First-principles data

Crystal	Symmetry	System	Method	Remark	E_surf [J m⁻²]
HfMoP2(010)	Imm2, #44	3.4 Å slab	PBE	-	1.89
Sc4CdPb(11-20)	P-6m2, #187	7.5 Å slab	PBE	doubtful: it includes the strain energy of another functional's geometry	1.13
Co3Pd(100)	Imm2, #44	7.7 Å slab	SevenNet-l3i5 (machine-learned potential)	-	2.13
Al3As2Bi(100)	I-4m2, #119	6.2 Å slab	RPBE	doubtful: it includes the strain energy of another functional's geometry	0.48
Ba2LaSbO6(010)	C2/m, #12	12.1 Å slab	PBEsol	-	1.22
HfZrO4	Pmmn	(100) surface, 3.6 Å film	PBE	doubtful: it includes the strain energy of another functional's geometry	0.92
RuCoSi2	P21	(100) surface, 9.2 Å film	SevenNet-0 (machine-learned potential)	-	1.89
W6Mo(110)	C2/m, #12	13.0 Å slab	PBEsol	-	3.79
CoCu	P2/m	(001) surface, 6.1 Å film	PBEsol	-	2.05
ordered Ta0.5Nb0.5N(11-20)	P-6m2, #187	5.9 Å slab	PBEsol	-	2.88
AlSc2N3(001)	Immm, #71	9.2 Å slab	PET-MAD-S 1.6 (machine-learned potential)	-	2.95
ordered W0.5Mo0.5(001)	P2_1/m, #11	5.1 Å slab	r2SCAN	doubtful: it includes the strain energy of another functional's geometry	3.55